Calculated properties

rev-vdW-DF2 predicts that CH<sub>3</sub>F/Ti<sub>5</sub>Si<sub>3</sub>(0001) with mixed Si/Ti termination (remark: the program warned about an electronic state) has a nearest-neighbour F_ads–Ti_surf distance of 2.21 Å, a length of the longest C-H bond within the adsorbed species of 1.10 Å and an intramolecular C–F bond length of the adsorbed species of 1.44 Å. r²SCAN+rVV10 gives hexafluoroacetylacetone (enol) adsorbed on bare TiN(111), ending in Ti (molecular adsorbate, areal density 1.08 nm⁻²) (remark: the slab's magnetism is unchecked; the slab's magnetism is probably much exaggerated; at best metastable, as a reacted form is lower in r2SCAN+rVV10) a shortest interfacial F-Ti bond, adsorbate F to substrate Ti of 2.42 Å, a shortest interfacial C-Ti bond, adsorbate C to substrate Ti of 2.08 Å, a shortest interfacial O-Ti bond, adsorbate O to substrate Ti of 2.04 Å, a largest change in C-O bond length on adsorption of 0.197 Å, a largest C-C bond length change upon adsorption of 0.136 Å and a largest change in C-F bond length on adsorption of 0.085 Å.